Computed values

Within GGA-PBEsol, rhombohedral CaLaS<sub>2</sub> (space group R-3m) is found to have a density of states within about 0.2 eV of the Fermi level of 0.388 states/eV per atom, a mean Fermi velocity of 5.632 10⁵ m/s, a shear modulus (Hill average) of 41.71 GPa, a Young's modulus (Hill average) of 105.2 GPa, an elastic constant C11 of 125.5 GPa and an elastic constant C12 of 38.08 GPa.

tetragonal ZrVW (space group P4/nmm) was studied in r²SCAN, where its density of states within about 0.2 eV of the Fermi level equals 1.134 states/eV per atom, its Drude plasma energy (mean over directions) equals 4.692 eV, its Drude plasma energy (in the basal plane) equals 5.149 eV, its Drude plasma energy (along c) equals 3.611 eV, its resistivity times mean free path, ρλ (mean over directions) equals 8.580 10⁻¹⁶ Ω m² and its resistivity times mean free path, ρλ (in the basal plane) equals 7.068 10⁻¹⁶ Ω m².

Within AM05, tetragonal HfTa<sub>2</sub>Ru<sub>3</sub> (space group P4/mmm) is found to have a density of states within about 0.2 eV of the Fermi level of 1.092 states/eV per atom.

Ca2Ga3Al (space group Cm) was studied in BLYP, where its density of states within about 0.2 eV of the Fermi level equals 0.333 states/eV per atom.